We ran GGA-PBE on Pb$_{4}$HfZrSn$_{2}$O$_{12}$ in Amm2, #38 (remark: doubtful: the cell and its end members may not have kept one structure) and found that its ΔE$_{mix}$ vs. Pmm2 Pb$_{2}$HfSnO$_{6}$ and Pmm2 Pb$_{2}$ZrSnO$_{6}$ is 0.034 meV/atom.